Simulation summary

Calculations on the gas-phase reaction SiH3OC(CF3)(CHC(CF3)(O)) → SiH2OC(CF3)(CHC(CF3)(O)) + H with a collision-limit estimate on r2SCAN-D4//PBE0-D3(BJ) with Lindemann falloff (remark: not checked against measurements) yield a log10(k_max / s⁻¹) at 300 °C in 100 Pa N2, with k_max an upper bound on the rate constant of 1.7. With scalar-relativistic r2SCAN, we obtain for an isolated pair of neutral S and Zr atoms (lowest electronic state found, head-on collision, by centre-of-mass energy) (remark: not checked against measurements; r2SCAN's free Zr atom has a configuration that isn't the lowest in CCSD(T)) a minimum internuclear distance at a collision energy of 1 eV of 1.668 Å, a minimum internuclear distance at a collision energy of 3 eV of 1.619 Å, a minimum internuclear distance at a collision energy of 10 eV of 1.496 Å, a minimum internuclear distance at a collision energy of 30 eV of 1.301 Å and a minimum internuclear distance at a collision energy of 100 eV of 1.034 Å. With harmonic transition-state theory on rev-vdW-DF2, we obtain for the reaction CCCCC* → CCCC* + C* on Ni/Si-terminated NiSi(111) (remark: this method missed its lab check on barriers; the surface itself rearranges) a base-10 logarithm of the forward reaction rate constant in s⁻¹ at 200 °C of -5.4, a base-10 logarithm of the forward reaction rate constant in s⁻¹ at 300 °C of -2.0, a base-10 logarithm of the forward reaction rate constant in s⁻¹ at 400 °C of 0.3 and a log10 of the reverse rate coefficient in s⁻¹ per surface site at 300 °C, for unit coverages of the reacting species of -3.6. With r²SCAN, we obtain for substitutional N (N_Al) in the off-centre configuration in cubic IrAl (Pm-3m) a ΔV_rel, 216-site supercell of 0.3 Å3, a separation between the defect atom and its nearest Al neighbour of 1.80 Å, an off-center displacement of the N defect atom of 1.44 Å and a Bader charge on the N point-defect atom of -1.41 e.